Relaxed structures from a DFT study of interstitial Ag at the Cd core of the 30° Shockley partial in CdTe (F-43m)

They can include metastable forms and reference structures, such as a clean host or a free molecule. Learned potentials proposed many of the starting structures, and made any amorphous part.

The defect in the dipole's cell (AgCd288Te288, charge +1), relaxed in r2SCAN:
577
Lattice="24.8616 -22.7179 1.0841 23.4425 22.7179 -1.3517 0 0 18.5481" pbc="T T T"
Cd 33.166 11.897 -0.681
Te 30.52 10.884 -0.552
Cd 17.083 11.751 -0.553
Te 17.12 14.616 -0.551
Te 27.874 7.082 -0.459
Cd 22.479 7.997 -0.45
Cd 30.517 8.062 -0.541
Te 22.475 10.842 -0.49
Cd 25.147 11.801 -0.49
Te 25.172 14.638 -0.464
Cd 19.812 15.546 -0.474
Cd 27.846 15.613 -0.506
Cd 27.946 4.251 -0.363
Te 19.879 18.4 -0.392
Te 27.896 18.443 -0.42
Cd 22.576 19.366 -0.373
Te 30.872 -0.516 -0.131
Cd 17.447 0.375 -0.056
Cd 25.515 0.464 -0.137
Cd 33.479 0.5 -0.133
Te 20.358 -4.251 0.127
Cd 31.099 -3.359 0.108
Cd 23.016 -3.312 0.06
Te 36.62 -4.218 0.204
Te 17.77 -8.033 0.343
Cd 36.599 -7.108 0.323
Cd 15.046 -3.243 0.345
Cd 12.42 -7.069 0.615
Cd 39.331 -3.404 0.605
Te 9.737 -8.018 0.729
Te 12.402 -4.279 0.691
Cd 7.133 -3.278 0.852
Te 39.595 -0.518 0.905
Te 47.588 -0.505 0.855
Cd 44.945 0.458 0.914
Te 7.233 -0.449 0.965
Cd 4.599 0.499 1.087
Te 4.873 3.331 1.326
Cd 7.597 4.252 1.337
Cd 39.962 4.345 1.308
Te 7.656 7.105 1.441
Te 39.946 7.151 1.387
Cd 34.423 8.228 1.448
Cd 37.231 0.726 1.563
Te 13.117 3.175 1.616
Te 37.259 3.488 1.623
Cd 10.374 7.975 1.554
Te 34.534 10.994 1.643
Cd 13.068 11.779 1.641
Te 15.759 7.032 1.734
Cd 15.774 4.165 1.783
Te 31.877 7.102 1.782
Cd 18.436 7.971 1.82
Te 18.44 10.83 1.772
Te 26.501 10.863 1.827
Cd 21.12 11.77 1.826
Cd 29.163 11.838 1.766
Te 21.153 14.62 1.845
Te 29.18 14.662 1.806
Te 21.262 3.298 1.935
Cd 31.928 4.273 1.858
Te 23.853 7.075 1.874
Cd 26.514 8.03 1.858
Cd 23.835 15.578 1.857
Te 23.895 18.419 1.94
Cd 26.58 19.399 1.905
Cd 13.593 0.306 1.986
Te 29.304 3.288 1.964
Cd 23.923 4.236 1.968
Te 26.873 -0.495 2.191
Te 34.863 -0.515 2.198
Cd 21.507 0.472 2.173
Cd 29.517 0.46 2.172
Te 18.872 -0.486 2.258
Cd 24.411 -18.451 2.44
Te 24.382 -4.258 2.383
Te 32.492 -4.274 2.441
Cd 27.05 -3.329 2.374
Te 21.72 -19.428 2.51
Te 24.482 -15.614 2.521
Cd 27.173 -14.659 2.499
Te 27.179 -11.817 2.523
Cd 29.869 -10.89 2.539
Te 21.785 -8.028 2.541
Te 29.851 -8.04 2.494
Cd 24.459 -7.09 2.484
Cd 32.539 -7.139 2.55
Cd 35.181 -3.39 2.485
Cd 19.011 -3.306 2.451
Cd 19.19 -14.608 2.606
Te 35.245 -11.872 2.622
Cd 21.837 -10.851 2.565
Te 16.373 -4.282 2.628
Te 19.153 -11.799 2.66
Te 37.944 -8.06 2.656
Cd 16.426 -7.085 2.667
Cd 13.795 -10.84 2.841
Cd 40.641 -7.165 2.85
Te 13.76 -8.039 2.917
Te 40.696 -4.292 2.926
Cd 43.415 -3.381 3.012
Cd 11.123 -3.277 3.037
Cd 8.407 -7.071 3.06
Te 8.44 -4.257 3.15
Te 43.595 -0.528 3.224
Cd 40.987 0.492 3.228
Te 11.188 -0.476 3.33
Cd 8.579 0.535 3.264
Te 3.266 -0.478 3.398
Cd 0.621 0.475 3.449
Te 41.193 3.303 3.614
Te 8.949 3.343 3.662
Cd 38.623 8.117 3.681
Te 35.834 7.212 3.827
Cd 11.72 4.175 3.865
Cd 35.833 4.386 3.921
Te 11.701 7.042 3.896
Cd 14.397 7.948 4.048
Te 14.406 10.825 3.974
Cd 33.156 11.887 3.983
Te 17.21 3.278 4.145
Cd 30.519 8.072 4.102
Te 22.476 10.847 4.148
Te 30.51 10.889 4.086
Cd 17.088 11.757 4.087
Cd 25.148 11.804 4.146
Te 17.123 14.621 4.086
Cd 27.846 15.616 4.13
Te 33.274 3.303 4.191
Cd 19.875 4.219 4.243
Te 19.812 7.066 4.151
Te 27.878 7.082 4.177
Cd 22.484 8.004 4.189
Te 25.172 14.64 4.173
Cd 19.816 15.549 4.165
Te 19.88 18.402 4.246
Te 27.897 18.445 4.213
Te 25.299 3.293 4.297
Cd 27.945 4.251 4.273
Cd 22.578 19.365 4.266
Te 14.903 -0.506 4.497
Te 22.87 -0.484 4.501
Te 30.872 -0.516 4.507
Cd 25.517 0.465 4.497
Cd 33.482 0.493 4.507
Cd 17.523 0.47 4.58
Cd 28.415 -18.446 4.733
Te 28.421 -4.267 4.703
Cd 31.098 -3.358 4.745
Cd 23.024 -3.312 4.697
Te 25.714 -19.409 4.754
Cd 20.443 -18.457 4.84
Te 28.493 -15.602 4.817
Cd 31.196 -14.676 4.849
Cd 23.18 -14.648 4.842
Cd 25.842 -10.873 4.841
Te 25.809 -8.035 4.805
Cd 28.489 -7.112 4.806
Te 20.369 -4.261 4.769
Te 36.616 -4.215 4.84
Te 20.489 -15.621 4.908
Te 23.157 -11.816 4.883
Te 31.214 -11.822 4.861
Cd 33.916 -10.926 4.941
Te 33.915 -8.053 4.877
Cd 20.437 -7.081 4.861
Cd 15.028 -3.279 4.946
Cd 17.805 -10.85 4.972
Te 17.771 -8.042 4.982
Cd 36.597 -7.108 4.959
Te 15.125 -11.804 5.156
Cd 39.323 -3.391 5.242
Cd 12.421 -7.081 5.251
Te 12.397 -4.282 5.35
Te 9.738 -8.025 5.373
Cd 7.137 -3.283 5.477
Te 39.58 -0.497 5.543
Te 47.587 -0.506 5.494
Te 7.249 -0.452 5.588
Cd 44.944 0.454 5.554
Cd 4.612 0.5 5.722
Cd 12.495 0.302 5.83
Te 4.883 3.331 5.962
Cd 7.613 4.246 5.994
Cd 39.995 4.353 5.953
Te 7.661 7.1 6.086
Te 40.032 7.185 6.052
Cd 37.233 0.782 6.204
Te 13.034 3.166 6.183
Ag 37.238 7.007 6.235
Cd 10.383 7.955 6.236
Te 37.248 3.563 6.27
Cd 34.447 8.149 6.277
Te 34.535 10.939 6.281
Cd 13.064 11.784 6.279
Cd 15.743 4.071 6.44
Te 15.737 6.968 6.375
Te 31.866 7.088 6.42
Te 18.432 10.81 6.409
Cd 29.156 11.838 6.41
Te 29.175 14.661 6.443
Cd 31.92 4.262 6.505
Te 23.856 7.075 6.511
Cd 18.404 7.945 6.46
Cd 26.516 8.028 6.495
Te 26.497 10.861 6.464
Cd 21.111 11.76 6.465
Te 21.151 14.612 6.482
Cd 23.832 15.574 6.496
Cd 26.584 19.397 6.543
Te 21.27 3.296 6.577
Te 29.297 3.282 6.601
Cd 23.929 4.237 6.607
Te 23.897 18.417 6.578
Te 26.868 -0.495 6.829
Te 34.879 -0.491 6.841
Cd 21.517 0.468 6.807
Cd 29.514 0.454 6.811
Te 18.882 -0.481 6.89
Te 24.384 -4.253 7.024
Cd 27.052 -3.329 7.013
Te 21.723 -19.431 7.149
Cd 24.413 -18.447 7.077
Cd 27.167 -14.656 7.135
Te 29.854 -8.035 7.13
Cd 24.466 -7.084 7.122
Te 32.5 -4.262 7.077
Cd 35.19 -3.375 7.125
Cd 18.993 -3.306 7.071
Te 24.474 -15.61 7.162
Te 27.179 -11.815 7.159
Cd 29.868 -10.886 7.174
Cd 21.851 -10.831 7.205
Te 21.789 -8.014 7.184
Cd 32.542 -7.129 7.182
Cd 19.378 -14.526 7.25
Te 35.247 -11.885 7.271
Te 19.152 -11.751 7.305
Te 37.943 -8.056 7.293
Cd 16.424 -7.076 7.298
Te 16.357 -4.276 7.259
Cd 13.774 -10.843 7.477
Cd 40.641 -7.162 7.484
Te 13.759 -8.044 7.553
Te 40.695 -4.289 7.556
Cd 43.414 -3.38 7.649
Cd 8.399 -7.067 7.699
Cd 11.083 -3.217 7.665
Te 8.424 -4.258 7.787
Te 43.593 -0.526 7.862
Cd 8.645 0.427 7.903
Cd 40.983 0.49 7.87
Te 3.271 -0.479 8.029
Cd 0.625 0.474 8.084
Te 11.234 -0.489 8.158
Te 8.931 3.279 8.311
Te 41.19 3.3 8.265
Cd 11.703 4.031 8.523
Te 11.709 6.947 8.548
Cd 38.663 8.172 8.505
Cd 35.837 4.403 8.646
Te 14.4 10.813 8.605
Cd 33.156 11.886 8.598
Te 35.866 7.227 8.672
Cd 14.378 7.936 8.671
Cd 30.514 8.071 8.74
Te 30.511 10.887 8.722
Cd 17.083 11.752 8.719
Te 17.119 14.617 8.72
Te 17.198 3.227 8.79
Te 33.275 3.308 8.833
Te 19.809 7.054 8.782
Te 27.875 7.081 8.816
Cd 22.48 7.997 8.823
Te 22.474 10.841 8.784
Cd 25.146 11.801 8.785
Te 25.171 14.638 8.81
Cd 19.812 15.547 8.8
Cd 27.845 15.614 8.769
Te 25.3 3.293 8.937
Cd 19.848 4.203 8.871
Cd 27.946 4.25 8.915
Te 19.879 18.4 8.881
Te 27.896 18.444 8.853
Cd 22.575 19.367 8.901
Te 14.863 -0.558 8.961
Te 22.866 -0.481 9.144
Te 30.872 -0.516 9.144
Cd 25.514 0.464 9.137
Cd 17.447 0.374 9.218
Cd 33.48 0.498 9.152
Te 28.423 -4.269 9.341
Cd 23.017 -3.31 9.335
Te 25.714 -19.409 9.39
Cd 28.415 -18.447 9.365
Te 25.811 -8.036 9.443
Cd 28.491 -7.113 9.444
Te 20.357 -4.247 9.401
Cd 31.1 -3.36 9.384
Cd 20.441 -18.458 9.473
Te 28.488 -15.603 9.45
Cd 23.178 -14.652 9.494
Cd 31.187 -14.67 9.48
Te 23.158 -11.819 9.519
Te 31.212 -11.817 9.496
Cd 25.843 -10.874 9.479
Te 33.913 -8.041 9.512
Cd 20.437 -7.066 9.505
Te 36.62 -4.214 9.479
Te 20.484 -15.623 9.582
Cd 33.91 -10.909 9.571
Te 17.769 -8.024 9.62
Cd 36.598 -7.106 9.597
Cd 15.046 -3.244 9.62
Cd 17.819 -10.83 9.653
Te 15.129 -11.764 9.795
Cd 12.417 -7.071 9.888
Cd 39.331 -3.402 9.881
Te 9.738 -8.028 10.003
Te 12.401 -4.281 9.963
Cd 7.134 -3.279 10.124
Te 47.588 -0.505 10.128
Te 39.596 -0.517 10.185
Te 7.233 -0.449 10.238
Cd 44.945 0.459 10.191
Cd 4.599 0.499 10.361
Te 4.873 3.331 10.6
Cd 7.597 4.252 10.61
Cd 39.961 4.336 10.602
Te 7.655 7.105 10.714
Te 39.968 7.144 10.732
Cd 37.232 0.729 10.844
Cd 10.373 7.974 10.827
Te 13.118 3.176 10.89
Te 37.258 3.491 10.919
Te 34.531 10.997 10.921
Cd 13.068 11.778 10.914
Te 15.76 7.032 11.007
Te 18.44 10.83 11.045
Cd 15.775 4.165 11.057
Te 23.853 7.075 11.148
Te 31.861 7.098 11.059
Cd 18.436 7.971 11.093
Cd 26.514 8.03 11.134
Cd 34.421 8.229 11.074
Te 26.501 10.863 11.102
Cd 21.12 11.77 11.1
Cd 29.162 11.838 11.051
Te 21.153 14.62 11.118
Te 29.18 14.662 11.08
Cd 23.835 15.578 11.132
Te 21.262 3.299 11.209
Te 29.302 3.287 11.241
Cd 23.923 4.237 11.243
Cd 31.927 4.27 11.153
Te 23.895 18.419 11.213
Cd 26.58 19.399 11.18
Cd 13.595 0.307 11.26
Cd 21.507 0.473 11.448
Cd 29.516 0.459 11.448
Te 18.872 -0.484 11.532
Te 26.872 -0.495 11.465
Te 34.865 -0.514 11.479
Cd 27.05 -3.33 11.648
Cd 24.41 -18.451 11.715
Te 24.382 -4.257 11.657
Te 32.493 -4.274 11.717
Cd 19.011 -3.304 11.728
Te 21.718 -19.427 11.788
Te 24.48 -15.614 11.806
Cd 27.172 -14.659 11.774
Te 27.179 -11.817 11.797
Cd 29.868 -10.89 11.814
Cd 21.84 -10.849 11.843
Te 21.787 -8.027 11.817
Te 29.851 -8.04 11.769
Cd 24.461 -7.089 11.758
Cd 32.54 -7.139 11.825
Cd 35.182 -3.39 11.763
Cd 19.209 -14.605 11.91
Te 35.244 -11.873 11.895
Te 19.156 -11.797 11.948
Te 37.944 -8.061 11.929
Cd 16.427 -7.082 11.95
Te 16.373 -4.279 11.904
Cd 13.79 -10.828 12.142
Cd 40.642 -7.17 12.122
Te 13.758 -8.029 12.192
Te 40.699 -4.298 12.197
Cd 8.406 -7.071 12.332
Cd 43.415 -3.381 12.287
Cd 11.124 -3.276 12.309
Te 8.44 -4.257 12.421
Te 43.597 -0.528 12.499
Cd 8.579 0.535 12.537
Cd 40.988 0.495 12.512
Te 11.188 -0.475 12.602
Te 3.267 -0.478 12.672
Cd 0.621 0.475 12.724
Te 8.949 3.343 12.936
Te 41.194 3.302 12.907
Cd 38.6 8.132 13.036
Cd 11.72 4.175 13.138
Cd 35.849 4.395 13.245
Te 11.7 7.042 13.169
Te 35.918 7.197 13.219
Te 14.406 10.824 13.247
Cd 14.397 7.947 13.322
Cd 33.163 11.901 13.266
Te 17.21 3.28 13.419
Te 19.812 7.067 13.425
Cd 30.515 8.063 13.392
Te 22.476 10.847 13.422
Te 30.518 10.886 13.36
Cd 17.088 11.755 13.361
Cd 25.149 11.803 13.423
Te 17.123 14.619 13.36
Te 25.172 14.64 13.447
Cd 19.815 15.548 13.439
Cd 27.847 15.615 13.406
Te 33.282 3.31 13.474
Cd 19.876 4.22 13.517
Te 27.872 7.082 13.455
Cd 22.484 8.004 13.463
Te 19.881 18.401 13.52
Te 27.897 18.445 13.487
Cd 22.577 19.365 13.54
Te 25.298 3.293 13.572
Cd 27.944 4.251 13.552
Te 14.904 -0.502 13.772
Te 22.871 -0.483 13.775
Te 30.872 -0.515 13.782
Cd 25.517 0.465 13.772
Cd 33.481 0.5 13.788
Cd 17.524 0.472 13.855
Te 25.714 -19.409 14.028
Cd 28.414 -18.446 14.007
Te 20.37 -4.26 14.044
Te 28.421 -4.267 13.978
Cd 31.098 -3.357 14.019
Cd 23.025 -3.312 13.972
Cd 20.439 -18.443 14.116
Te 28.494 -15.603 14.09
Cd 31.196 -14.677 14.122
Cd 23.171 -14.648 14.129
Te 31.214 -11.823 14.135
Cd 25.842 -10.873 14.116
Te 25.809 -8.035 14.08
Cd 20.44 -7.08 14.14
Cd 28.488 -7.111 14.081
Te 36.618 -4.221 14.115
Te 20.487 -15.615 14.212
Te 23.159 -11.816 14.158
Cd 33.916 -10.928 14.215
Te 33.914 -8.055 14.151
Cd 36.597 -7.111 14.232
Cd 15.029 -3.275 14.222
Cd 17.816 -10.849 14.277
Te 17.775 -8.04 14.259
Te 15.131 -11.785 14.437
Cd 12.42 -7.074 14.531
Cd 39.328 -3.403 14.516
Te 9.736 -8.013 14.649
Te 12.396 -4.275 14.624
Cd 7.137 -3.282 14.749
Te 39.588 -0.518 14.817
Te 47.587 -0.507 14.768
Cd 44.945 0.458 14.828
Te 7.249 -0.451 14.861
Cd 4.612 0.5 14.996
Cd 12.494 0.303 15.102
Te 4.883 3.331 15.235
Cd 39.957 4.368 15.233
Cd 7.613 4.245 15.268
Te 39.94 7.171 15.325
Te 7.662 7.099 15.36
Cd 37.233 0.748 15.478
Te 13.033 3.167 15.457
Te 37.255 3.507 15.547
Cd 10.384 7.954 15.51
Cd 34.531 8.13 15.535
Te 15.736 6.968 15.649
Te 34.533 10.937 15.555
Cd 13.064 11.782 15.553
Cd 15.742 4.071 15.715
Te 31.898 7.114 15.695
Cd 18.404 7.946 15.734
Te 18.432 10.81 15.684
Te 26.501 10.863 15.739
Cd 21.11 11.76 15.739
Cd 29.165 11.833 15.684
Te 29.176 14.658 15.717
Cd 31.92 4.294 15.778
Te 23.853 7.075 15.786
Cd 26.512 8.031 15.771
Te 21.151 14.612 15.757
Cd 23.832 15.574 15.77
Cd 26.584 19.396 15.817
Te 21.269 3.297 15.851
Te 29.303 3.287 15.876
Cd 23.929 4.237 15.881
Te 23.897 18.416 15.851
Te 26.87 -0.494 16.103
Te 34.871 -0.511 16.113
Cd 21.517 0.468 16.081
Cd 29.514 0.46 16.085
Te 18.882 -0.48 16.164
Te 24.383 -4.257 16.298
Cd 18.994 -3.305 16.346
Cd 27.05 -3.329 16.287
Te 21.719 -19.429 16.424
Cd 24.408 -18.449 16.352
Te 24.479 -15.613 16.439
Cd 27.168 -14.658 16.41
Te 27.179 -11.816 16.433
Cd 29.868 -10.889 16.448
Te 29.851 -8.039 16.404
Cd 24.459 -7.09 16.396
Te 32.494 -4.271 16.351
Cd 35.184 -3.388 16.398
Cd 19.19 -14.617 16.534
Te 35.247 -11.887 16.545
Cd 21.836 -10.851 16.48
Te 21.786 -8.028 16.458
Cd 32.539 -7.135 16.456
Te 16.359 -4.274 16.533
Te 19.157 -11.804 16.58
Te 37.943 -8.059 16.567
Cd 16.426 -7.074 16.574
Cd 13.767 -10.836 16.762
Te 13.76 -8.035 16.829
Cd 40.641 -7.168 16.759
Te 40.698 -4.297 16.833
Cd 43.414 -3.38 16.923
Cd 11.084 -3.215 16.942
Cd 8.396 -7.061 16.975
Te 8.423 -4.252 17.062
Te 43.594 -0.528 17.135
Cd 40.985 0.494 17.137
Cd 8.645 0.427 17.177
Te 3.272 -0.48 17.303
Te 11.234 -0.486 17.432
Cd 0.626 0.474 17.358
Te 41.193 3.301 17.527
Te 8.93 3.28 17.585
Cd 38.603 8.132 17.645
Cd 11.703 4.031 17.797
Te 11.709 6.947 17.823
Te 35.918 7.197 17.831
Cd 35.847 4.396 17.876
Cd 14.378 7.936 17.946
Te 14.4 10.813 17.88
Te 17.198 3.228 18.064
Te 33.28 3.309 18.098
Cd 19.848 4.203 18.146
Te 19.808 7.054 18.057
Te 14.863 -0.556 18.235
Te 25.3 3.293 18.211
Te 22.867 -0.482 18.418
Cd 28.415 -18.448 18.639
Te 28.422 -4.269 18.615
Te 25.715 -19.41 18.663
Cd 20.439 -18.444 18.749
Te 28.491 -15.603 18.725
Te 25.81 -8.036 18.717
Cd 28.489 -7.113 18.718
Te 20.481 -15.616 18.84
Cd 31.19 -14.671 18.755
Cd 23.167 -14.65 18.76
Te 23.16 -11.819 18.794
Te 31.212 -11.818 18.771
Cd 25.843 -10.874 18.753
Cd 33.911 -10.911 18.845
Te 33.913 -8.043 18.786
Cd 20.435 -7.071 18.775
Cd 17.814 -10.843 18.896
Te 15.131 -11.784 19.06
